First-principles data

* SiC (P6_3/mmc, hexagonal): r²SCAN+D3(BJ) (remark: doubtful: it includes the strain energy of another functional's geometry) energy relative to the P63mc structure 830.6 meV/atom
* wurtzite ZnS (P63mc), started as wurtzite: Stillinger-Weber (force field) energy relative to the P63mc structure 0.00 meV/atom